r²SCAN predicts that Fr₂Cs₂Se (R3̄m, No. 166) has a heat of formation of -0.71 eV/atom.